Simulation summary

When PSF3 (Pmn21) (under 1.5 GPa) is calculated with HSE06+BSE, the exciton binding energy (lowest direct state) is 2.220 eV, the lowest dipole-allowed exciton energy is 4.112 eV and the refractive index at 589 nm including excitonic effects is 1.653.